Calculations on the second transition state in the aqueous cleavage of the Sn-O bond of Sn(OH)3-OIn(OH)2(H2O) (a cluster model of an oxide of In, Ga, Zn or Sn, such as IGZO or ITO) by H2O2 (keeping its O-O bond) (3 further explicit waters, etchant at 1 mol/L, a path on which the metal first binds the new group; at this point: Sn-O breaks) with ωB97M-V/SMD//B3LYP-D4 yield a Sn-O Wiberg bond order (bond to the leaving group) of 0.05, an intrinsic atomic orbital charge on the central Sn of 1.94 e and an intrinsic atomic orbital charge on the leaving O of -0.91 e.